Compound	Case	Functional	Remark	Polar displacement in the film's middle as a share of the bulk's (along the bulk's direction) [%]	Polar displacement of the cations relative to the anions in the film's middle (in-plane magnitude) [Å]	Polar displacement of the cations relative to the anions in the film's middle (toward the positive face) [Å]
substrate-free HfO2 film with a thickness of 6 cation layers, cut parallel to the (111) plane of the polar Pca21 crystal	P ∥ c, OH⁻(ads) on the P+ face and H⁺(ads) on the P− face, 1 of each per 45 Å² cell	r²SCAN+rVV10	not checked against measurements	103	0.233	0.180